1. triclinic Mg₄HfGe₃O₁₂ in No. 2: MACE-MPA-0 (machine-learned potential) enthalpy of formation -2.45 eV per atom
2. hexagonal Ta₄TiN₅ in No. 187: HSE06 enthalpy of formation -1.33 eV per atom